Simulation summary

a mean-field microkinetic model on r²SCAN+rVV10//rev-vdW-DF2 (worse than guessing on published processes) predicts that thermal ALD of PtSi on Si-terminated PtSi(011) (axes b < a < c) from Pt(CH3)3Cp, then SiH4, then H2 (doses: 10 Pa for 2 s then 100 Pa for 10 s then 100 Pa for 10 s, with 5 s purges) (remark: this model missed its lab check; the model has no sink for the precursor's carbon, so any that stays limits growth; saturation is unsure, as dense layers rebuild the surface; no growth of PtSi, with solid SiC favoured; that may be false, as this functional puts deposition too far uphill) has a net number of Pt atoms deposited per unit area per cycle at 100 °C of 0.00 atoms/nm², a net number of Si atoms deposited per unit area per cycle at 100 °C of 0.00 atoms/nm², a net number of Pt atoms deposited per unit area per cycle at 200 °C of 0.00 atoms/nm², a net number of Si atoms deposited per unit area per cycle at 200 °C of 0.00 atoms/nm², a net number of Pt atoms deposited per unit area per cycle at 300 °C of 0.00 atoms/nm² and a net number of Si atoms deposited per unit area per cycle at 300 °C of 0.00 atoms/nm².